compound, symmetry, case, functional, remark, result
Nb, Im-3m, (001) in-plane biaxial strain of +1%, DFT-HSE06, -, DOS near EF (about ±0.2 eV) 1.259 states/eV per atom; average Fermi velocity 6.644 10⁵ m/s
Zn2CdO3, P6_3mc, cell parameters taken from MgZn2O3, DFT-r2SCAN, -, ⟨dNN⟩ 1.932 angstrom; mean Cd-site bond distance (CN = 4) 2.091 angstrom
RbAg2PS4, I-42m, cell parameters taken from Na2RbPS4, DFT-HSE06, -, calculated direct band gap 3.032 eV
SnNaH, P2_1/m, -, DFT-PBEsol, -, K0 21 GPa
Sc6WO12, R-3, -, DFT-r2SCAN, without LO-TO splitting, highest-frequency Γ mode without LO–TO splitting 840 cm^-1
NbAlPb2O6, I4/m, -, SevenNet-l3i5 (machine-learned potential), -, formation energy per atom -2.09 eV atom⁻¹
Al5P2AsN2, I-4m2, -, DFT-PBEsol, -, K0 115 GPa
ZrMgTeO6, P312, (11-20) in-plane biaxial strain of +2%, DFT-r2SCAN, -, V/N 12.4 Å³/atom